DFT results

* AgZn [Cmcm]: r2SCAN average Bader volume per Ag atom 17.6 Å³, average Bader volume per Zn atom 13.6 Å³
* Fe1 Li1 O10 Se4 [Pnc2]: r2SCAN+U average Bader volume per Li atom 3.2 Å³, average Bader volume per Fe atom 7.8 Å³, average Bader volume per Se atom 13.7 Å³, average Bader volume per O atom 14.5 Å³
* Fe6 Mn6 Zr1 [Cm]: r2SCAN average Bader volume per Zr atom 15.0 Å³, average Bader volume per Mn atom 13.4 Å³, average Bader volume per Fe atom 13.7 Å³
* Cr1 Pd14 Sc1 [P4/mmm]: r2SCAN average Bader volume per Sc atom 9.5 Å³, average Bader volume per Cr atom 10.7 Å³, average Bader volume per Pd atom 15.8 Å³